{"formula": "Cu₃AsO₄", "sg": "I4̄2m", "xc": "r²SCAN", "field gradient Vzz (As) [×10²¹ V/m²]": -0.08, "field gradient's asymmetry (As)": 0.00, "quadrupole coupling size (As) [MHz]": 0.624, "highest NQR line (As) [MHz]": 0.312, "field gradient Vzz (O) [×10²¹ V/m²]": 11.8, "field gradient's asymmetry (O)": 0.03}